DFT results

Crystal & Symmetry & System & Theory & Remark & Result \\
\hline
WMo3S8 & Cm & - & DFT-LDA & - & calculated widest gap near the Fermi level 0.823 eV; calculated gap between filled and empty levels 0.823 eV \\
Ge4SiSn & P3m1 & P_{Sn} center, 1 in 4 & PET-OMAD-S (machine-learned potential) & - & substitution energy 0.1 eV \\
Mg2GeSiO6 & R3 & neutral O vacancy (site 2 of 2), 40-atom cell & PBE+D3(BJ) & - & calculated widest gap near the Fermi level 2.913 eV; calculated gap between filled and empty levels 2.913 eV \\
WMoO6 & Pmc21 & sheet, 1 layer & HSE06@PBE & doubtful & electron affinity 7.2 eV \\